{"compound": "Hf(MeCp)2Me(OMe) adsorbed on α-cristobalite SiO2(101) with 4.9 single silanols per nm²", "system": "coverage 0.61 per nm², intact", "method": "r2SCAN+rVV10", "surface deformation energy [eV]": 0.22, "adsorbate deformation energy [eV]": 0.14, "interaction term of the adsorption energy, with adsorbate and surface in their deformed geometries [eV]": -1.49, "ΔEc,nl on adsorption (nonlocal dispersion term) [eV]": -0.55}
{"compound": "acetic acid adsorbed on Si(111), with one Cl on each top Si atom", "system": "coverage 0.87 per nm², intact", "method": "r2SCAN+rVV10", "surface deformation energy [eV]": 0.00, "adsorbate deformation energy [eV]": 0.00, "interaction term of the adsorption energy, with adsorbate and surface in their deformed geometries [eV]": -0.25, "ΔEc,nl on adsorption (nonlocal dispersion term) [eV]": -0.16}
{"compound": "Ti(NEt2)4 adsorbed on bare C54-TiSi2(001)", "system": "coverage 0.64 per nm², intact", "method": "r2SCAN+rVV10", "remark": "the thin slab distorts; the surface is metastable, as it has a lower form", "surface deformation energy [eV]": 0.07, "adsorbate deformation energy [eV]": 0.18, "interaction term of the adsorption energy, with adsorbate and surface in their deformed geometries [eV]": -2.11, "ΔEc,nl on adsorption (nonlocal dispersion term) [eV]": -1.13}
{"compound": "InMe3 adsorbed on Ru(0001), with a full layer of H in fcc hollows", "system": "coverage 0.99 per nm², intact", "method": "r2SCAN+rVV10", "surface deformation energy [eV]": 0.01, "adsorbate deformation energy [eV]": 0.08, "interaction term of the adsorption energy, with adsorbate and surface in their deformed geometries [eV]": -0.82, "ΔEc,nl on adsorption (nonlocal dispersion term) [eV]": -0.49}
{"compound": "atomic H adsorbed on bare monoclinic HfO2(001)", "system": "coverage of 0.95 nm⁻²", "method": "r2SCAN+rVV10", "remark": "the surface is metastable, as it has a lower form", "surface deformation energy [eV]": 1.37, "interaction term of the adsorption energy, with adsorbate and surface in their deformed geometries [eV]": -2.97, "ΔEc,nl on adsorption (nonlocal dispersion term) [eV]": -0.06, "change in zero-point energy upon adsorption [eV]": 0.30, "highest harmonic wavenumber of the adsorbate [cm^-1]": 3541}
{"compound": "SiH4 on clean α-Al2O3(0001)", "system": "coverage 0.73 × 10¹⁴ cm⁻², molecular state", "method": "r2SCAN+rVV10", "remark": "at best metastable, as a reacted form is lower in r2SCAN+rVV10", "surface deformation energy [eV]": 0.10, "adsorbate deformation energy [eV]": 0.07, "interaction term of the adsorption energy, with adsorbate and surface in their deformed geometries [eV]": -0.71, "ΔEc,nl on adsorption (nonlocal dispersion term) [eV]": -0.17, "change in zero-point energy upon adsorption [eV]": 0.07, "highest harmonic wavenumber of the adsorbate [cm^-1]": 2307}
{"compound": "H2O on the clean SrO-terminated tetragonal SrTiO3(001) surface", "system": "coverage 0.83 × 10¹⁴ cm⁻², molecular state", "method": "r2SCAN+rVV10", "remark": "the real surface's reconstruction is left out; at best metastable, as a reacted form is lower in r2SCAN+rVV10", "surface deformation energy [eV]": 0.13, "adsorbate deformation energy [eV]": 0.26, "interaction term of the adsorption energy, with adsorbate and surface in their deformed geometries [eV]": -1.52, "ΔEc,nl on adsorption (nonlocal dispersion term) [eV]": -0.12, "change in zero-point energy upon adsorption [eV]": 0.08, "highest harmonic wavenumber of the adsorbate [cm^-1]": 2631}
{"compound": "ZrF4 adsorbed on bare Cu(111)", "system": "coverage 1.14 per nm², intact", "method": "r2SCAN+rVV10", "surface deformation energy [eV]": 0.01, "adsorbate deformation energy [eV]": 0.22, "interaction term of the adsorption energy, with adsorbate and surface in their deformed geometries [eV]": -0.84, "ΔEc,nl on adsorption (nonlocal dispersion term) [eV]": -0.32, "change in zero-point energy upon adsorption [eV]": 0.00, "highest harmonic wavenumber of the adsorbate [cm^-1]": 666}
{"compound": "RuCpEt(CO)2 adsorbed on 4H-SiC(0001), with one OH on each top Si atom", "system": "coverage 1.02 per nm², intact", "method": "r2SCAN+rVV10", "remark": "an idealized termination", "surface deformation energy [eV]": 0.03, "adsorbate deformation energy [eV]": 0.01, "interaction term of the adsorption energy, with adsorbate and surface in their deformed geometries [eV]": -0.65, "ΔEc,nl on adsorption (nonlocal dispersion term) [eV]": -0.45}
{"compound": "Hf(NMe2)4 adsorbed on amorphous Si2N2O with 1.7 NH2, 3.4 OH and 3.4 NH per nm²", "system": "coverage 0.85 × 10¹⁴ cm⁻², molecular state", "method": "r2SCAN+rVV10", "remark": "one small patch, and a learned potential made the glass; the surface is metastable, as it has a lower form", "surface deformation energy [eV]": 0.33, "adsorbate deformation energy [eV]": 0.62, "interaction term of the adsorption energy, with adsorbate and surface in their deformed geometries [eV]": -2.29, "ΔEc,nl on adsorption (nonlocal dispersion term) [eV]": -0.80}
{"compound": "CO adsorbed on bare β-Si3N4(0001)", "system": "coverage 0.67 per nm², intact", "method": "r2SCAN+rVV10", "remark": "the surface is metastable, as it has a lower form", "surface deformation energy [eV]": 2.13, "adsorbate deformation energy [eV]": 1.73, "interaction term of the adsorption energy, with adsorbate and surface in their deformed geometries [eV]": -5.86, "ΔEc,nl on adsorption (nonlocal dispersion term) [eV]": -0.17, "change in zero-point energy upon adsorption [eV]": 0.12, "highest harmonic wavenumber of the adsorbate [cm^-1]": 1371}
{"compound": "benzotriazole adsorbed on Ir(111), with a quarter layer of O in fcc hollows (2×2)", "system": "coverage 0.98 × 10¹⁴ cm⁻², molecular state", "method": "r2SCAN+rVV10", "surface deformation energy [eV]": 0.13, "adsorbate deformation energy [eV]": 0.06, "interaction term of the adsorption energy, with adsorbate and surface in their deformed geometries [eV]": -2.08, "ΔEc,nl on adsorption (nonlocal dispersion term) [eV]": -0.47}
{"compound": "octafluorocyclobutane adsorbed on Mo(110), with half a layer of O in threefold hollows (2×1)", "system": "coverage 0.89 per nm², intact", "method": "r2SCAN+rVV10", "surface deformation energy [eV]": 0.00, "adsorbate deformation energy [eV]": 0.01, "interaction term of the adsorption energy, with adsorbate and surface in their deformed geometries [eV]": -0.50, "ΔEc,nl on adsorption (nonlocal dispersion term) [eV]": -0.36}
{"compound": "N2O adsorbed on bare amorphous InGaZnO4", "system": "coverage 0.86 per nm², intact", "method": "r2SCAN+rVV10", "remark": "one small patch, and a learned potential made the glass", "surface deformation energy [eV]": 0.09, "adsorbate deformation energy [eV]": 0.02, "interaction term of the adsorption energy, with adsorbate and surface in their deformed geometries [eV]": -0.74, "ΔEc,nl on adsorption (nonlocal dispersion term) [eV]": -0.13, "change in zero-point energy upon adsorption [eV]": 0.03, "highest harmonic wavenumber of the adsorbate [cm^-1]": 2382}
{"compound": "NH2 adsorbate on a free graphene layer", "system": "coverage 0.77 × 10¹⁴ cm⁻², molecular state", "method": "r2SCAN+rVV10", "surface deformation energy [eV]": 1.28, "adsorbate deformation energy [eV]": 0.01, "interaction term of the adsorption energy, with adsorbate and surface in their deformed geometries [eV]": -1.45, "ΔEc,nl on adsorption (nonlocal dispersion term) [eV]": -0.11, "change in zero-point energy upon adsorption [eV]": 0.23, "highest harmonic wavenumber of the adsorbate [cm^-1]": 3518}
{"compound": "NH3 adsorbed on GaAs(110), with one OH on each top Ga and one H on each top As", "system": "coverage 0.74 per nm², intact", "method": "r2SCAN+rVV10", "remark": "the surface is metastable, as it has a lower form; at best metastable, as a reacted form is lower in r2SCAN+rVV10; a bond of the surface opens", "surface deformation energy [eV]": 1.16, "adsorbate deformation energy [eV]": 0.03, "interaction term of the adsorption energy, with adsorbate and surface in their deformed geometries [eV]": -1.90, "ΔEc,nl on adsorption (nonlocal dispersion term) [eV]": -0.12, "change in zero-point energy upon adsorption [eV]": 0.13, "highest harmonic wavenumber of the adsorbate [cm^-1]": 3565}
{"compound": "hexafluorobutadiene adsorbed on fluorinated β-Ga2O3(010), with 2.9 terminal F and 8.7 bridging F per nm²", "system": "coverage 0.73 × 10¹⁴ cm⁻², molecular state", "method": "r2SCAN+rVV10", "remark": "the surface is metastable, as it has a lower form", "surface deformation energy [eV]": 0.15, "adsorbate deformation energy [eV]": 0.12, "interaction term of the adsorption energy, with adsorbate and surface in their deformed geometries [eV]": -1.28, "ΔEc,nl on adsorption (nonlocal dispersion term) [eV]": -0.43}
{"compound": "Ta(NMe2)5 adsorbed on bare CoSi2(111), ending in a Si-Co-Si trilayer", "system": "coverage 0.91 × 10¹⁴ cm⁻², molecular state", "method": "r2SCAN+rVV10", "remark": "at best metastable, as a reacted form is lower in r2SCAN+rVV10", "surface deformation energy [eV]": 0.18, "adsorbate deformation energy [eV]": 1.71, "interaction term of the adsorption energy, with adsorbate and surface in their deformed geometries [eV]": -2.94, "ΔEc,nl on adsorption (nonlocal dispersion term) [eV]": -1.00}
{"compound": "SiH4 on the (111) face of fluorinated bixbyite Y2O3 with 3.1 bridging F/nm²", "system": "coverage 0.52 × 10¹⁴ cm⁻², molecular state", "method": "r2SCAN+rVV10", "surface deformation energy [eV]": 0.30, "adsorbate deformation energy [eV]": 0.97, "interaction term of the adsorption energy, with adsorbate and surface in their deformed geometries [eV]": -1.94, "ΔEc,nl on adsorption (nonlocal dispersion term) [eV]": -0.20, "change in zero-point energy upon adsorption [eV]": 0.08, "highest harmonic wavenumber of the adsorbate [cm^-1]": 2036}
{"compound": "AlMeCl2 adsorbed on TiN(111), with a full layer of NH in the places of the next N", "system": "coverage 1.08 × 10¹⁴ cm⁻², molecular state", "method": "r2SCAN+rVV10", "remark": "an idealized termination", "surface deformation energy [eV]": 1.03, "adsorbate deformation energy [eV]": 1.05, "interaction term of the adsorption energy, with adsorbate and surface in their deformed geometries [eV]": -3.77, "ΔEc,nl on adsorption (nonlocal dispersion term) [eV]": -0.43}
{"compound": "ZrCl4 adsorbed on bare θ-TaN(0001), ending in Ta", "system": "coverage 1.12 × 10¹⁴ cm⁻², molecular state", "method": "r2SCAN+rVV10", "remark": "partly dissociated, with a bond stretched by over 18%; the surface is metastable, as it has a lower form; at best metastable, as a reacted form is lower in r2SCAN+rVV10", "surface deformation energy [eV]": 0.22, "adsorbate deformation energy [eV]": 2.98, "interaction term of the adsorption energy, with adsorbate and surface in their deformed geometries [eV]": -7.33, "ΔEc,nl on adsorption (nonlocal dispersion term) [eV]": -0.83, "change in zero-point energy upon adsorption [eV]": 0.03, "highest harmonic wavenumber of the adsorbate [cm^-1]": 363}
{"compound": "NH3 on the fluorinated (0001) surface of wurtzite ZnO, bridging F density 5.6 nm⁻²", "system": "coverage 0.92 × 10¹⁴ cm⁻², molecular state", "method": "r2SCAN+rVV10", "remark": "the slab has an unscreened polarization field; a bond of the surface opens", "surface deformation energy [eV]": 0.40, "adsorbate deformation energy [eV]": 0.01, "interaction term of the adsorption energy, with adsorbate and surface in their deformed geometries [eV]": -1.80, "ΔEc,nl on adsorption (nonlocal dispersion term) [eV]": -0.14, "change in zero-point energy upon adsorption [eV]": 0.12, "highest harmonic wavenumber of the adsorbate [cm^-1]": 3549}
{"compound": "Hf(OMe)4 adsorbed on bare RuO2(110)", "system": "coverage 0.85 × 10¹⁴ cm⁻², molecular state", "method": "r2SCAN+rVV10", "remark": "the slab's magnetism is unchecked; the slab's magnetism is probably much exaggerated", "surface deformation energy [eV]": 0.77, "adsorbate deformation energy [eV]": 3.29, "interaction term of the adsorption energy, with adsorbate and surface in their deformed geometries [eV]": -8.18, "ΔEc,nl on adsorption (nonlocal dispersion term) [eV]": -0.96}
{"compound": "CH4 adsorbed on hydroxylated bixbyite In2O3(111), with 3.4 bridging OH per nm²", "system": "coverage 0.56 per nm², intact", "method": "r2SCAN+rVV10", "surface deformation energy [eV]": 0.00, "adsorbate deformation energy [eV]": 0.00, "interaction term of the adsorption energy, with adsorbate and surface in their deformed geometries [eV]": -0.29, "ΔEc,nl on adsorption (nonlocal dispersion term) [eV]": -0.15, "change in zero-point energy upon adsorption [eV]": 0.03, "highest harmonic wavenumber of the adsorbate [cm^-1]": 3136}